At the DFT (PBEsol) level, tetragonal WTaGe (P4/nmm) shows a lowest optical phonon frequency at Γ (imaginary shown as negative) of 80.19 cm⁻¹.
At the r2SCAN meta-GGA level, tetragonal MgGaZn2Li (I-4m2) shows a lowest optical phonon frequency at Γ (imaginary shown as negative) of 74.65 cm⁻¹.
At the PET-OMat-S (machine-learned potential) level, Zr2V3Mn (R-3m) shows a lowest optical phonon frequency at Γ (imaginary shown as negative) of 139.2 cm⁻¹.
At the BEEF-vdW level, tetragonal Sc2Te (I4/mmm) shows a lowest optical phonon frequency at Γ (imaginary shown as negative) of 82.19 cm⁻¹.